Computed values

Crystal	Space group	Case	Functional	Remark	Result
anatase TiO2 with 1 Sc for Ti and 1 interstitial Li in 8 formula units	-	lowest arrangement found, stress-free, space group P1, the ideal anatase cell's axes a ≤ b	PBEsol	the same calculation in r2SCAN+rVV10 missed its lab check; functionals give different space groups; the cell is polar, so this may be a frozen ferroelectric's response	ω_soft (E ∥ a) 125 cm⁻¹; soft-mode frequency (E ∥ b) 61 cm⁻¹; frequency of the soft mode polarized along c 311 cm⁻¹; soft-mode fraction of the ionic dielectric tensor component ε_ion,aa 0.25; fraction of the b-axis ionic permittivity due to the soft mode 0.21; soft-mode share of the c-axis lattice permittivity 0.31
amorphous-phase In2O3	-	O atom (bonded to 3 In; 1.92 Å from the defect) at interstitial H (charge -1; as a hydroxyl; nearest metals In at 2.7 Å, In at 2.8 Å, In at 2.9 Å, In at 3.0 Å and In at 3.1 Å)	LAK on r2SCAN geometries	such values missed their lab check; a learned potential made the glass; it may ionize in a larger cell; metals trap two of the electrons, and in HSE06 such forms are almost never as stable as charge +1	¹⁷O C_Q 4.58 MHz
the gas-phase ion-pair formation e⁻ + SnF(OH)2 → Sn(OH)2⁺ + F⁻ + e⁻	-	-	PBE0-D3(BJ)//ωB97X-D3(BJ)	not checked against measurements	0 K thermochemical limit for the reaction 8.98 eV
the gas-phase dissociative electron attachment e⁻ + HfF4(SMe2) → HfF3(SMe2) + F⁻	-	-	B2GP-PLYP-D3(BJ)//ωB97X-D3(BJ)	not checked against measurements	0 K thermochemical limit for the reaction 3.67 eV
HfCl4 adsorbate on chlorinated P2_1/c HfO2(-111), 2.3 terminal and 6.9 bridging Cl nm⁻²	-	associative (non-dissociative) adsorption at 0.76 nm⁻²	RPA@PBEsol//r2SCAN+rVV10	not checked against measurements	ΔE_ads (negative means binding) -0.46 eV
SiO2 on relaxed Si0.5Ge0.5(001)	-	O atom (bonded to 2 Si at 1.59 Å with an angle of 166°; 6.0 Å into the amorphous SiO2 from the interface) in a stack	r2SCAN ΔSCF on HSE06 geometries	atoms' shifts narrowly missed their lab check; one small model of the interface; the alloy is an ordered stand-in	O 1s core-level shift with respect to the mean binding energy in the a-SiO2 interior -0.03 eV
amorphous Ga-Zn mixed oxide with a molar Ga-to-Zn ratio of 1:5	-	Zn atom (bonded to 4 O; 2.41 Å from the defect) at interstitial H (charge -1; as a hydroxyl; nearest metals Zn at 2.4 Å, Zn at 2.4 Å, Zn at 2.6 Å, Zn at 2.6 Å and Zn at 3.3 Å)	HSE06 on r2SCAN geometries	such values missed their lab check; a learned potential made the glass; it may ionize in a larger cell; metals trap two of the electrons, and in HSE06 such forms are almost never as stable as charge +1; includes a lasting rearrangement of the glass	⁶⁷Zn C_Q -22.6 MHz
fcc Cu(111) / melt-quenched TiN (≈ 15 Å) / fcc Cu(111) trilayer	-	mean of 3 small samples, listed from the bottom up, close-packed rows parallel, the two leads twinned	r2SCAN + Landauer transport	this method missed its lab check on sharp joins of pure metals; a learned potential made the glass; the film is partly ordered	RA product 5.34 fΩ m²
SiBr2Cl2 adsorbate on (021)-oriented C49 TiSi2 terminated by its Si plane (lattice constants a < c < b)	-	-	detailed balance with unit sticking on optB88-vdW//rev-vdW-DF2	the same calculation in rev-vdW-DF2 missed its lab check on binding energies	log10 of the desorption rate constant in s⁻¹ at 200 °C 12.0; log10 of the desorption rate constant in s⁻¹ at 300 °C 12.8; log10 of the desorption rate constant in s⁻¹ at 400 °C 13.3
amorphous In-Ga-Zn oxide (In:Ga:Zn = 10:1:1)	-	O atom (bonded to 4 In; 3.80 Å from the defect) at interstitial H (charge -1; as H on metal; nearest metals In at 1.8 Å, In at 2.1 Å, In at 2.8 Å, In at 2.8 Å and In at 2.8 Å)	LAK on r2SCAN geometries	such values missed their lab check; a learned potential made the glass; usually not the lowest form at this charge	¹⁷O C_Q 2.58 MHz
a-HfO2/a-InGaZn4O7 interface with a nearby oxygen vacancy	-	0.2 Å into the amorphous HfO2 from interface 1, total charge 0, reaction: the O vacancy + H2 → 2 H on its cations	r2SCAN+rVV10 + transition-state theory with a kT/h prefactor	one path at one site in one model; more than one step, with one saddle converged; not checked against measurements	log10 of the ZPE-corrected forward rate constant in s⁻¹ at 125 °C 7.9; log10 of the ZPE-corrected forward rate constant in s⁻¹ at 400 °C 10.2; log10 k_−1 (k_−1 in s⁻¹, reverse step, ZPE-corrected) at 125 °C -11.7; log10 k_−1 (k_−1 in s⁻¹, reverse step, ZPE-corrected) at 400 °C -1.4
wurtzite ZnO	P63mc	In on Zn's site next to a vacancy of Zn, charge +1, spin 1, about Cs symmetry, nucleus: O with 4 Zn at 1.95 to 1.98 Å, 3.01 Å from the atom with the most spin, mean of 2 alike	r2SCAN on HSE06 geometries	in a test radical the isotropic part was over 25% off the all-electron value	¹⁷O isotropic hyperfine coupling constant -3.00 MHz; ¹⁷O axial hyperfine parameter b with A∥ = a + 2b -4.27 MHz